Calculated properties

- monoclinic HfO2 in P21/c, Si on Hf's site next to a vacancy of O, charge -1, spin 1/2, on the O site with 3 Hf at a mean 2.08 Å, about C1 symmetry: HSE net spin on all the Hf atoms 0.22 electrons, net spin on all the O atoms 0.27 electrons, net spin on all the Si atoms 0.51 electrons